Simulation summary

PET-OMAD-S (machine-learned potential) run on Y2ScGaN4 (P4mm), on the lattice of Y2ScInN4 finished: softest optical mode frequency at q = 0 (negative if unstable) = -219.4 cm^-1
HSE06@PBE run on ordered MgS₀.₅Se₀.₅ (R3m), at 3 GPa finished: calculated bandgap = 3.78 eV
DFT (PBEsol) run on LiO₄I (I4₁/a) (remark: doubtful) finished: hole eff. mass (directional harmonic avg.) = 3.364 mₑ
PET-OMAD-S (machine-learned potential) run on CuS (P6₃mc) finished: B_0 = 91 GPa
DFT (PBEsol) run on Sb₃GaP₄ (Cm) (remark: without LO-TO splitting) finished: highest Γ-point phonon frequency = 302 cm^-1
DFT (PBE) run on CuAu-ordered Ga₀.₅Al₀.₅N, biaxially strained by -1% in the (001) plane (remark: without LO-TO splitting) finished: highest Γ-point phonon frequency = 684 cm^-1
DFT (PBEsol) run on AuIn2Sn2 (Aea2), +4.5% biaxial strain in the (001) plane finished: mean density of states in a window of roughly ±0.2 eV centred on E_F = 0.382 states/eV per atom, ⟨σ_∥⟩ (tension positive) = 1.234 GPa
PBEsol+D3 run on ordered In₀.₅Ga₀.₅Te (P6̄m2), +1.6% biaxial (0001) strain at constant perpendicular cell length finished: strain energy = 4.290 meV atom⁻¹, ⟨σ_∥⟩ (tension positive) = 1.200 GPa
PBE+D3(BJ) run on LiLaO₂ (P4/mmm) (remark: without LO-TO splitting) finished: highest Γ-point phonon frequency = 466 cm^-1
DFT (PBE) run on ordered RuGe₀.₅Si₀.₅ (P2₁), -0.75% [010] uniaxial strain finished: strain energy = 0.411 meV atom⁻¹, applied uniaxial stress (σ > 0 for tension) = -1.226 GPa
revTPSS run on ordered Ga₀.₇₅Al₀.₂₅N (Pm), -3% biaxial (001) strain at constant perpendicular cell length finished: hole eff. mass (directional harmonic avg.) = 0.530 mₑ
PET-OMat-S (machine-learned potential) run on TiGeSi (Fdd2) finished: atomic volume = 15.2 Å3/atom